First-principles data

At the PBEsol level, KO8 (space group F222, #22) shows a formation energy of -0.39 eV per atom.
According to r2SCAN+rVV10, CaPtCu2 (space group R3m) (on the lattice of CaNiCu2) has a calculated band gap of 0.00 eV.
At the r2SCAN level, Sc2N (space group P-3m1, #164) shows a lowest optical phonon at the zone centre (negative if imaginary) of 206.9 cm⁻¹.
At the r2SCAN level, In2NAs (space group P3m1, #156) (remark: doubtful) shows a phonon-limited resistivity at 300 K of 60.9 μΩ cm.
According to LDA, Ta2GaC (space group R-3m, #166) has a formation energy of -0.50 eV per atom.
According to PBEsol, chalcopyrite CdSnAs2 has a lattice constant a of 6.102 Å, a lattice constant c of 12.01 Å, a density of 5.660 g/cm³ and a mean distance to the nearest neighbour of 2.626 Å. In experiments on CdSnAs2 (I-42d), a = 6.089, c = 11.925 Å (chalcopyrite, 298 K) and the density is 5.72 g/cm³ (chalcopyrite).
According to LDA, InCrO2 (space group R-3m) (remark: doubtful) has a spin polarisation near the Fermi level of 66.16 %.
At the HSE06 level, CaPb4S5 (space group Immm, #71) shows a calculated smallest direct gap of 1.414 eV.
At the HSE06 level, Ca2SeTe (space group P-6m2, #187) shows a calculated band gap of 3.13 eV.
According to N12-SX, Ca6Se3O2 (space group C2/m) has a calculated band gap of 0.71 eV.
At the HSE06 level, ZrHf3C4 (space group Pmmm, #47) shows a formation energy of -1.05 eV per atom.
According to PBEsol, MgS (space group I-4m2, #119) (in the unit cell of MnS) has a highest zone-centre vibration of the computed cell of 442.0 cm⁻¹.
According to r2SCAN, CsLaCdTe3 (space group Cmcm, #63) has a mean electronic relative permittivity of 5.627 and a long-wavelength refractive index (mean over directions) of 2.372.
At the r2SCAN level, Mg2Zn3S2Te3 (space group Imm2, #44) shows a hole mass (harmonic mean over directions) of 0.468 m_e and a highest zone-centre vibration of the computed cell of 344.7 cm⁻¹.
At the HSE06 level, Ca3AlGa2Si2NbO14 (space group C2, #5) shows a calculated band gap of 5.42 eV.
According to r2SCAN, L12 MnNi3 (-1% [001] uniaxial strain) has a magnetic moment of 1.39 μB per atom. As measured, unstrained MnNi3 (Cu3Au(L1_2) type, ordered, Pm-3m) has a saturation moment per atom of 1.1 μB (extrapolated to 0 K, highest reported value).
According to GFN1-xTB (tight binding), In2Ga3Al2P7 (space group R3m, #160) has a volume of 23.0 Å³ per atom.
According to PBEsol, InGa2AlP2N2 (space group Pmm2) has a volume of 16.3 Å³ per atom.
According to r2SCAN, InAl2N3 (space group Cc, #9) (in the unit cell of GaAl2N3) has a lowest optical phonon at the zone centre (negative if imaginary) of 116.1 cm⁻¹, a mean electronic relative permittivity of 4.869 and a long-wavelength refractive index (mean over directions) of 2.207.
At the r2SCAN level, 4H-Au (space group P6_3/mmc, #194) (relaxed from P63/mmc) (remark: doubtful) shows a mean Fermi velocity of 14.12 10⁵ m/s and an energy relative to the fcc structure of 1.43 meV/atom.
According to MACE-MPA-0 (machine-learned potential), Ta3NbAs4S4 (space group Pm, #6) has a volume of 17.8 Å³ per atom.
At the PET-MAD-S 1.6 (machine-learned potential) level, KSrHgAs (space group F-43m, #216) shows a volume of 29.8 Å³ per atom.
According to LAK, PtAu3Al8 (space group Pm-3m, #221) has a calculated band gap of 0.00 eV.
According to r2SCAN, GaAlB2As4 (space group Amm2, #38) has a calculated smallest direct gap of 0.943 eV.
According to HSE12, ScPO4 (space group P21/c) has a calculated smallest direct gap of 5.679 eV.
According to r2SCAN+D3(BJ), Zr2SSe2Te (space group Cm) (-1.5% uniaxial strain along [010]) has a longest distance from Zr to its first shell of neighbours of 2.901 Å and a mean transverse strain of 0.257 %.
According to r2SCAN+rVV10, ZrW3S7Se (space group P3m1, #156) has a volume of 19.3 Å³ per atom.
At the SevenNet-0 (machine-learned potential) level, EuPd2Pt2Ag (space group Imm2, #44) (remark: without LO-TO splitting) shows a highest zone-center phonon of 235 cm⁻¹.
At the PBEsol level, LaCo2As2 (space group Fmmm, #69) shows a density of states within about 0.4 eV of the Fermi level of 0.695 states/eV per atom, a spin polarisation near the Fermi level of -7.81 % and a largest spin moment on one atom of 0.788 μB.
According to HSE06, BeZnS2 (space group P-4m2, #115) (+3% [001] uniaxial strain) has a calculated band gap of 4.02 eV.
At the optPBE-vdW level, Cd2MgSeTe2 (space group C2, #5) shows a volume of 28.9 Å³ per atom.
At the r2SCAN level, TiRh2Al3 (space group P4/mmm, #123) (biaxially strained by +0.75% in the (001) plane) (remark: without LO-TO splitting) shows a highest zone-center phonon of 401 cm⁻¹.